r2SCAN meta-GGA run on IrPd3Sb4 (#164), (10-11) surface plane finished: work function = 4.59 eV
r²SCAN+rVV10 run on BaPdGa6 (P4/mmm), (112) surface finished: work function = 3.69 eV
r2SCAN meta-GGA run on CO2Zr6 (#162), (10-10) surface plane finished: work function = 3.08 eV
r2SCAN meta-GGA run on Co2Ir3 (P63/mmc), (0001) surface finished: work function = 5.35 eV
r²SCAN+rVV10 run on BaPt (#194), (11-24) surface plane finished: work function = 2.54 eV
r2SCAN meta-GGA run on Cu6Ge (#166), (01-18) surface plane finished: work function = 4.62 eV
r2SCAN meta-GGA run on AsCoHf (#62), (101) surface plane, ISPIN = 1 finished: work function = 3.72 eV
r²SCAN+rVV10 run on CoHf2Te2 (#12), (001) surface plane finished: work function = 5.15 eV
r2SCAN meta-GGA run on Cd4Ru3Ta2 (#139), (001) surface plane finished: work function = 3.78 eV
r2SCAN meta-GGA run on AlC3Ti2V2 MAX phase, (10-10) surface plane finished: work function = 4.30 eV
r2SCAN meta-GGA run on TaGaB (Cmcm), (010) surface finished: work function = 3.76 eV
r2SCAN meta-GGA run on TiO (P-62m), (10-11) surface finished: work function = 3.46 eV [expt.: TiO (phase not stated): work function 4.7 eV (photoemission spectroscopy)]
r2SCAN meta-GGA run on PtTa3 (#129), (001) surface plane finished: work function = 4.84 eV
r2SCAN meta-GGA run on As14Au14Ba13 (#147), (2-1-11) surface plane finished: work function = 3.59 eV
r2SCAN meta-GGA run on Cu2GeSSe2 (#44), (100) surface plane finished: work function = 5.35 eV
r2SCAN meta-GGA run on tantalum monosulfide (#187), (0001) surface plane finished: work function = 5.16 eV